{"compound": "NaTlO", "space_group": "Pmmn, No. 59", "method": "r2SCAN meta-GGA", "directional harmonic mean hole mass ⟨1/mh*⟩⁻¹ [m_e]": 0.855}
{"compound": "ordered Zr₀.₇₅Ti₀.₂₅Se₂", "space_group": "Cmmm, No. 65", "method": "sX-LDA", "computed band gap [eV]": 0.2}
{"compound": "GaAl₃BP₅", "space_group": "R3m, No. 160", "method": "GGA-PBEsol", "ΔHf [eV atom⁻¹]": -0.3}
{"compound": "Nb6CuAsP", "space_group": "P-6", "system": "+2.4% biaxial strain in the (0001) plane, other dimensions held", "method": "vdW-DF-cx", "computed band gap [eV]": 0.0}
{"compound": "Mg₂AlVO₆", "space_group": "R3, No. 146", "method": "TM", "directional harmonic mean hole mass ⟨1/mh*⟩⁻¹ [m_e]": 1.361}
{"compound": "MnCoFe2", "space_group": "P4/mmm", "system": "+1.5% uniaxial strain along [001], other dimensions held", "method": "GGA-PBEsol", "avg. NN distance rNN [Å]": 2.423, "smallest first-neighbour distance of cobalt [Å]": 2.429, "longest Co–neighbour distance in the first coordination sphere [Å]": 2.429}
{"compound": "Sc4Hf2TlIn", "space_group": "P4/mmm", "system": "+1.5% biaxial strain in the (001) plane", "method": "GGA-PBEsol", "electronic density of states near the Fermi level (within about 0.4 eV) [states/eV per atom]": 1.005, "strain energy Es [meV per atom]": 2.623, "avg. in-plane stress (+ = tension) [GPa]": 1.067}
{"compound": "C12H12N2Te2", "space_group": "P-1", "system": "+2.4% uniaxial strain along [001]", "method": "TM", "computed band gap [eV]": 1.4}
{"compound": "CrC2", "space_group": "P6/mmm", "method": "DFT-LDA", "remark": "not the ground state; doubtful: it relaxed to a cell whose proportions differ from the given one's by over 8%", "magnetization M [Bohr magnetons per atom]": 0.0}
{"compound": "TiWSi₄", "space_group": "P4/nmm, No. 129", "method": "MACE-MPA-0 (machine-learned potential)", "volume [A^3/atom]": 14}
{"compound": "ScGeBiTe₄", "system": "ultrathin sheet", "method": "HSE06 hybrid DFT", "computed band gap [eV]": 1.3}
{"compound": "NbCu₂", "space_group": "I4/mmm, No. 139", "method": "MACE-MPA-0 (machine-learned potential)", "arithmetic mean of the Voigt and Reuss shear moduli [GPa]": 48.11, "Hill-averaged Young's modulus [GPa]": 129.6, "second-order elastic constant C11 [GPa]": 174.0, "second-order elastic constant C12 [GPa]": 120.9, "second-order elastic constant C13 [GPa]": 123.7, "second-order elastic constant C33 [GPa]": 186.0}
{"compound": "ScCuAl₄Ge₂", "space_group": "R3̄m, No. 166", "system": "shear strain of +2.4% between the [0001] and [112̄0] directions", "method": "HSE06 hybrid DFT", "computed band gap [eV]": 0.0}
{"compound": "V3IrRh", "space_group": "Cmmm", "method": "GGA-PBEsol", "volume [A^3/atom]": 13}
{"compound": "ordered Cd₀.₂Hg₀.₈S₀.₄Se₀.₆", "space_group": "Imm2, No. 44", "method": "GGA-PBEsol", "ΔHf [eV atom⁻¹]": -0.3}
{"compound": "Fe4PtPdNi2", "space_group": "Cmmm", "system": "at 2.5 GPa", "method": "r2SCAN+rVV10", "electronic density of states near the Fermi level (within about 0.2 eV) [states/eV per atom]": 0.607, "electron spin polarization in an energy window around EF [%]": -54.03, "maximum local spin moment [μB]": 3.092, "element-resolved orbital moment for the most magnetic element [μB]": 0.051}
{"compound": "BaSrSnS₄", "space_group": "I4mm, No. 107", "method": "SevenNet-l3i5 (machine-learned potential)", "remark": "without LO-TO splitting", "highest optical phonon frequency at Γ [cm^-1]": 317}
{"compound": "ytterbium diiodide", "space_group": "Pnnm, No. 58", "system": "shear strain of +1.8% between the [001] and [100] directions", "method": "GGA-PBEsol", "lowest photon energy hν with α ≥ 10 μm⁻¹ [eV]": 4.398, "reflectance at 589 nm [%]": 14.50, "589 nm refractive index": 2.230, "optical extinction coefficient at a wavelength of 589 nm": 0.000, "193 nm refractive index": 2.078, "optical extinction coefficient at a wavelength of 193 nm": 1.758}
{"compound": "MnPt₄Zn₃", "space_group": "Pmmm, No. 47", "method": "DFT-LDA", "electronic density of states near the Fermi level (within about 0.2 eV) [states/eV per atom]": 0.292, "electron spin polarization in an energy window around EF [%]": -6.48, "maximum local spin moment [μB]": 3.684}
{"compound": "RaPdCl₆", "space_group": "R3̄m, No. 166", "method": "r2SCAN meta-GGA", "compression modulus [GPa]": 26}
{"compound": "Na₂SiSe₃", "space_group": "Cmc2₁, No. 36", "system": "-0.5% isotropic strain within the (001) plane", "method": "r2SCAN meta-GGA", "remark": "doubtful", "electron effective mass m* [m_e]": 0.75}
{"compound": "TaV3O8", "space_group": "R-3", "system": "on the lattice of TaIr3O8", "method": "HSE06 hybrid DFT", "computed band gap [eV]": 0.0}
{"compound": "Sn6S2SeTe3", "space_group": "Pmmm", "method": "r2SCAN meta-GGA", "crystallographic density Dx [g/cc]": 5.880, "avg. NN distance rNN [Å]": 3.059, "cell parameter a [Å]": 4.348, "unit-cell parameter b [Å]": 6.159, "cell length c [Å]": 13.06, "average Sn-site bond length (6 nearest neighbors) [Å]": 3.078}
{"compound": "Ti2PtSe6", "space_group": "C2/m", "system": "at 3 GPa", "method": "HSE06+D3(BJ)", "electronic density of states near the Fermi level (within about 0.2 eV) [states/eV per atom]": 0.051}